DFT results

We ran MACE-MPA-0 (machine-learned potential) on Mg2ZnCdSe4 [I-4] and found that its incompressibility is 46 GPa.